First-principles data

Ba2MgCl4I2 (I4/mmm, no. 139) by PBEsol → V/N 36 Å^3/atom